Calculated properties

Task: estimate the GGA-PBEsol result for Sr4Li3AgAs4 (Imm2).
Answer: formation enthalpy -0.98 eV per atom

Task: estimate the r2SCAN meta-GGA result for AuAsO2 (P21/m) (-1.6% biaxial strain in the (001) plane) (remark: doubtful: this method may have relaxed the cell to another structure than the given one).
Answer: total (electronic + ionic) dielectric constant 11.2

Q: What does GGA-PBEsol give for BeMg3Se4 (I-42m)?
A: The harmonic mean of the directional hole effective masses is 0.464 m_0, the modulus of rigidity (Hill average) is 20.33 GPa, the E_Hill is 54.21 GPa, the elastic constant C11 is 71.88 GPa and the elastic constant C12 is 45.32 GPa.

Task: estimate the HSE06 hybrid DFT result for Nb10SnPb (C2/m) (under uniaxial strain of -0.75% in the [100] direction).
Answer: theoretical band-gap energy 0.00 eV